DFT results

F1 H2 Na3 (I4/mmm) by vdW-DF -> lowest optical phonon at the zone centre (negative if imaginary) 138.2 cm⁻¹